compound	case	functional	average B–C bond length over 3 bonds to the defect B [angstrom]
diamond (carbon)	Al–B complex (Al_C–B_C), 0 charge state, C_3v configuration	RPBE at r2SCAN's lattice	1.522